First-principles data

Crystal  Symmetry  System  Method  Remark  Result  experimental value
CaRe2O8  P-3m1  -  r2SCAN meta-GGA  -  volume 18.7 Å³/atom  -
orthorhombic Ag₂GeS₃  #36  -  r2SCAN meta-GGA  -  formation energy -0.30 eV/atom  formation enthalpy = -198 kJ/mol (298 K, EMF)
monoclinic Zn₂Al₂S₅  #5  -  r2SCAN meta-GGA  -  calculated band gap 3.26 eV  -
Ba3SrSi8O8N8  P1  (001) surface  r2SCAN meta-GGA  -  surface energy 0.73 J/m2  -
ZnIn2SnO6  R3  -  DD-r2SCANH with spin-orbit coupling  -  excess of the least direct gap over the band gap by DD-r2SCANH 0.02 eV  -
monoclinic Ge(TeO₃)₂  #14  -  r2SCAN meta-GGA  -  depth of the self-trapped hole's level 1.79 eV; hole self-trapping energy 0.498 eV  -
monoclinic Hg₃TeS₂  #5  -  r2SCAN+rVV10  -  volume 26.4 Å³/atom  -
trigonal Ba₇MnRu₁₆O₄₈  #157  -  r2SCAN meta-GGA  the magnetic order is undecided  net magnetic moment 0.07 μB/atom  -